crystal  space group  functional  remark  result
C2H2AgN7O4  P212121  HSE06  -  calculated band gap 4.07 eV
Tl2PmDyS4  P2/m  r2SCAN+rVV10 shifted to the HSE06 gap  -  n(0) 2.59; ε_inf 6.68; index of refraction at 589 nm 2.77; double refraction at long wavelengths 0.059; birefringence value (Δn) at λ = 589 nm 0.075; direct-transition absorption onset at α = 1 × 10⁴ cm⁻¹ 3.09 eV
Ba2ScInSe5  Cmc21  r2SCAN+rVV10  -  NN In–Se separation 2.52 angstrom; NN Sc–Se separation 2.59 angstrom; NN Ba–Se separation 3.24 angstrom
TmCu4Ag  F-43m  r2SCAN  -  g(E_F) 0.56 per eV per atom
CaNi12B6  R-3m  r2SCAN  metallic, and in good metals electrons carry most of the heat  B/G 1.87; longitudinal sound velocity 6.85 km/s; S-wave velocity V_S 3.83 km/s; average sound speed v_avg 4.27 km/s; Θ_D 591 K; minimum lattice thermal conductivity 1.7 W m⁻¹ K⁻¹
Cr2VS4  Cm  r2SCAN  -  average volume per atom 16.6 Å³ per atom
K2NaMnF6  I4/mmm  r2SCAN+U  -  elastic stiffness constant C11 84.4 GPa; elastic stiffness constant C12 43.6 GPa; elastic stiffness constant C13 23.7 GPa; elastic stiffness constant C33 95.7 GPa; elastic stiffness constant C44 15.0 GPa; elastic stiffness constant C66 29.0 GPa
Ni5ZnSe  P4/mmm  HSE06  -  calculated band gap 0.00 eV
V2Ru5Rh  I4/mmm  r2SCAN  metallic, and in good metals electrons carry most of the heat  B/G 2.04; longitudinal sound velocity 6.70 km/s; S-wave velocity V_S 3.65 km/s; average sound speed v_avg 4.07 km/s; Θ_D 510 K; minimum lattice thermal conductivity 1.4 W m⁻¹ K⁻¹
Sr2ZnSi  P21/m  r2SCAN  -  ΔE_f -0.39 eV per atom
ScIrGa2  Cmcm  r2SCAN  -  mean net atomic charge of Sc from Bader analysis 1.64 e; mean net atomic charge of Ir from Bader analysis -1.76 e; mean net atomic charge of Ga from Bader analysis 0.06 e
Y2ScPdO  P4/mmm  r2SCAN  -  oxygen 2p occupation number per atom 4.9; O 2p-band center vs. E_F (occupied states) -6.86 eV
Mg5AgAu2  Pbam  r2SCAN  -  R at λ = 450 nm 77 %; R at λ = 550 nm 79 %; R at λ = 633 nm 84 %; R at λ = 650 nm 85 %
Ag2BO2F  Cmcm  r2SCAN  -  NN B–O separation 1.34 angstrom; NN B–F separation 1.39 angstrom; NN Ag–O separation 2.11 angstrom
MoP  Pnma  r2SCAN  -  ρλ along the worst axis 25.2 ×10⁻¹⁶ Ω m²
Ag2CoF5  Pbam  r2SCAN+U+rVV10  -  Ag 4d partial density of states at the Fermi level per eV per Ag atom 0.74; Co 3d partial density of states at the Fermi level per eV per Co atom 2.05; F 2p partial density of states at the Fermi level per eV per F atom 0.21
Ba2IrO3  Immm  r2SCAN  -  ε′(633 nm) 4.5; imaginary part of the relative permittivity at 633 nm 1.4
Li2BeCl4  I-42m  r2SCAN  -  magnitude of the Be quadrupole coupling constant 0.013 MHz; highest nuclear quadrupole resonance frequency of beryllium 0.006 MHz; chlorine electric field gradient (V_zz) 8.24 ×10²¹ V/m²; Cl-site field-gradient asymmetry parameter 0.60; magnitude of the Cl quadrupole coupling constant 16.3 MHz; highest nuclear quadrupole resonance frequency of chlorine 8.62 MHz
Mg5Pd2Ga5  C2/m  r2SCAN  -  Pd 4d partial density of states at the Fermi level per eV per Pd atom 0.14; Ga 4s partial density of states at the Fermi level per eV per Ga atom 0.066; Ga 4p partial density of states at the Fermi level per eV per Ga atom 0.40
Tl3YSn2Se6  C2/m  r2SCAN+rVV10  -  interband imaginary permittivity ε″ at 0.5 eV 8.7; interband imaginary permittivity ε″ at 0.75 eV 2.7; interband imaginary permittivity ε″ at 1 eV 2.6; interband imaginary permittivity ε″ at 1.25 eV 5.0; interband imaginary permittivity ε″ at 1.5 eV 4.9; interband imaginary permittivity ε″ at 2 eV 7.6
RbLa2CuSe3S  Cmcm  r2SCAN+rVV10  -  ΔE_f -1.85 eV per atom
VNi12Sn3  P4/mmm  r2SCAN  -  interband imaginary permittivity ε″ at 3 eV 11; interband imaginary permittivity ε″ at 5 eV 8.0
Ba3TaAs3O  Pnma  r2SCAN+SOC  -  valence-band spin-splitting energy 0.00 meV; spin-splitting coefficient α_VB 0.00 eV Å; CB spin splitting 0.00 meV; spin-splitting coefficient α_CB 0.00 eV Å
K3ReCl2F6  C2/m  r2SCAN  -  calculated band gap 0.52 eV
Cs2Hg2SnCl4  I4/mmm  r2SCAN+rVV10  -  ΔE_f -1.43 eV per atom
MnPd3As2  P-1  r2SCAN  -  net spin moment 0.00 μ_B/atom
V7S8  P-1  r2SCAN  -  vanadium 3d occupation number per atom 3.8; V 3d-band center vs. E_F (occupied states) -2.06 eV; sulfur 3p occupation number per atom 4.8; S 3p-band center vs. E_F (occupied states) -4.49 eV
NaTlCl3  R3  r2SCAN+SOC  -  valence-band spin-splitting energy 8 meV; CB spin splitting 0.00 meV
Ba3Mg4Sn4  Immm  r2SCAN  -  shortest Sn–Sn distance 2.94 angstrom; NN Mg–Sn separation 2.98 angstrom; NN Ba–Sn separation 3.57 angstrom
YSc5Zn4  P4/mmm  r2SCAN  -  yttrium 4d occupation number per atom 2.3; Y 4d-band center vs. E_F (occupied states) -0.85 eV; scandium 3d occupation number per atom 2.0; Sc 3d-band center vs. E_F (occupied states) -1.38 eV; zinc 3d occupation number per atom 9.9; Zn 3d-band center vs. E_F (occupied states) -7.21 eV
Bi2O2S  C2/c  r2SCAN  -  ΔE_hull 124 meV/atom; cohesion energy 3.56 eV per atom; calculated density 7.93 g/cc; formation enthalpy with spin-orbit coupling -0.754 eV per atom
Sr4ZnIn3  P4/mmm  r2SCAN  -  plasma energy 4.81 eV; v_F,rms 7.35 ×10⁵ m/s; resistivity–mean free path product (ρλ) 16.6 ×10⁻¹⁶ Ω m²; ħω_p,min 3.97 eV; largest principal value of ω_p 5.18 eV; ρλ product along the best axis 14.2 ×10⁻¹⁶ Ω m²